Computed values

At the r2SCAN meta-GGA level, a Ga<sub>2</sub>SbS<sub>4</sub>(100) slab (space group I4/m, No. 87) (film thickness 3.6 Å) shows a surface energy of 0.4 J/m².
At the PET-OMat-S (machine-learned potential) level, a Pt<sub>2</sub>AuAg<sub>8</sub>(100) slab (space group C2/m, No. 12) (film thickness 7.0 Å) shows a surface energy of 1.3 J/m².
According to HSE06 hybrid DFT, a Pd<sub>2</sub>Au<sub>4</sub>In<sub>3</sub>(001) slab (space group C2/c, No. 15) (film thickness 5.1 Å) (remark: doubtful: it includes the strain energy of another functional's geometry) has a surface energy of 0.7 J/m².
According to HSE12s, a HfZr<sub>2</sub>Ag(110) slab (space group P4/mmm, No. 123) (film thickness 4.4 Å) (remark: doubtful: it includes the strain energy of another functional's geometry) has a surface energy of 1.6 J/m².
According to PET-OMat-S (machine-learned potential), a CaTi<sub>2</sub>N<sub>3</sub>(010) slab (space group Immm, No. 71) (film thickness 6.2 Å) has a surface energy of 1.1 J/m².
According to DFT (PBEsol), a Ta<sub>2</sub>Pd(110) slab (space group Fmmm, No. 69) (film thickness 13.8 Å) has a surface energy of 2.7 J/m².
At the r2SCAN meta-GGA level, a Zr<sub>4</sub>GaSnC<sub>2</sub>(11-20) slab (space group P-6m2, No. 187) (film thickness 6.6 Å) shows a surface energy of 2.0 J/m².
At the AM05 level, the (100) surface of Sc2HfGe2 (space group P4/mbm) (10.7 Å film) (remark: doubtful: it includes the strain energy of another functional's geometry) shows a surface energy of 2.0 J/m².
According to SevenNet-0 (machine-learned potential), the (11-20) surface of ZnBi2O6 (space group P-31m) (10.9 Å film) has a surface energy of 0.6 J/m².
At the r2SCAN meta-GGA level, the (100) surface of Au8InSn2 (space group C2/m) (22.1 Å film) (remark: doubtful: it includes the strain energy of another functional's geometry) shows a surface energy of 0.4 J/m².
According to HSE06 hybrid DFT, a Ba<sub>3</sub>ZnN<sub>2</sub>O(110) slab (space group P4/mmm, No. 123) (film thickness 14.4 Å) has a surface energy of 0.3 J/m².
At the HSE06 hybrid DFT level, a TiCoSi<sub>4</sub>(11-20) slab (space group R-3m, No. 166) (film thickness 7.2 Å) (remark: doubtful: it includes the strain energy of another functional's geometry) shows a surface energy of 1.9 J/m².